DFT results

- amorphous SiO2 on amorphous InGaZnO4, O atom (bonded to 2 O at 1.40 to 1.41 Å with an angle of 107°; bonded to the added O; 6.2 Å into the amorphous InGaZnO4 from the other interface) at interstitial O (charge +2; 6.2 Å into the amorphous InGaZnO4 from the interface) in a stack: HSE06 (remark: one small model of the interface; includes a wider rearrangement of the stack; an unsure alignment; atoms move off their sites) IAO atomic charge of oxygen in the electronic ground state -0.07 e